Simulation summary

1. fluorite-type cobalt disilicide, substitutional Sb impurity at the Si site (Sb_Si), 1 out of 16: rev-vdW-DF2 density of states within about 0.4 eV of the Fermi level 0.322 states/eV per atom
2. Pd3Ni (C2/c), (001) surface plane, 4.4 Å thick film: EAM (force field) surface energy 1.5 J/m²